First-principles data

* Mo (No. 229), randomly distributed substitutional Ru on Mo sites, defect-to-lattice-site ratio 3.0:100: PBEsol typical d_NN(Ru–Ru) 5.28 Å, typical interatomic distance from ruthenium to the closest molybdenum atom 2.71 Å, typical d_NN(Mo–Mo) 2.69 Å